DFT results

At the SevenNet-l3i5 (machine-learned potential) level, Sn2AuAg (No. 58) shows an energy of mixing from AuSn and AgSn in the P63/mmc structure of -10.12 meV/atom.
At the MVS level, a rhenium-on-aluminum substitution in Heusler AlCo2Ti (sublattice concentration 1/8) shows a density of states within about 0.4 eV of the Fermi level of 0.415 states/eV per atom, a spin polarisation near the Fermi level of 55.52 %, a net spin moment of the cell of 12.01 μB and a largest spin moment on one atom of 1.208 μB.